Compound  Symmetry  System  Theory  Result  experimental value
antifluorite Mg$_2$Si  -  under biaxial strain of +3% in the (110) plane, other dimensions fixed  DFT (r2SCAN)  calculated smallest direct gap 1.978 eV  unstrained Mg2Si (Fm-3m): smallest direct gap 2.17 eV
MnCo2Sn  Fm-3m  -  HSEsol  net moment 1.58 μB per atom  saturation moment per atom 1.24 μB (low temperature compared to Tc, SQUID magnetometry)
MnSiO3  R-3  +1.6% biaxial strain in the (0001) plane, other dimensions held  r2SCAN+rVV10  calculated smallest direct gap 3.669 eV  -
InCdF$_3$  #221  -  PET-MAD-S 1.6 (machine-learned potential)  shear modulus (Hill average) 19.45 GPa; Young's modulus (Hill average) 53.47 GPa; elastic constant C11 127.8 GPa; elastic constant C12 42.47 GPa; elastic constant C44 10.78 GPa; Poisson's ratio (Hill average) 0.374  -
AgZrPO$_5$  #15  -  hybrid DFT (HSE06)  calculated band gap 4.70 eV  -
PbTe  #194  uniaxially strained by -1.6% along [11$\bar{2}$0]  DFT (r2SCAN)  calculated band gap 0.38 eV  unstrained PbTe (Fm-3m): band gap 0.32 eV (298 K)
C38-type MnAlGe  -  at 5 GPa  DFT (r2SCAN)  change in volume -3.890 %  -
Na$_2$SCl$_4$IBr  #79  -  DFT-PBEsol  energy of formation -0.89 eV per atom  -